Computed values

compound	system	method	remark	result
the reaction H2* → 2 H* on Mo(321) precovered with 2.4 (Cp) per nm²	1.67 nm² cell	r²SCAN+rVV10//rev-vdW-DF2	the same calculation in rev-vdW-DF2 missed its lab check on clean surfaces' barriers; the layer has a lower arrangement that the search missed	forward barrier E_a,fwd, referenced to the adsorbed reactant 0.12 eV; E_a,rev (from separately adsorbed products) 1.15 eV; apparent activation energy relative to the gas-phase reactant -0.45 eV
Si-site Al near the boundary between SiO2 and polar-face 4H-SiC	distance from interface 1 3.2 Å, within 4H-SiC, (0001) Si-face in contact with SiO2	r2SCAN	one site in one model; shallow levels aren't counted	q (stable for all E_F in the 4H-SiC gap) -1 e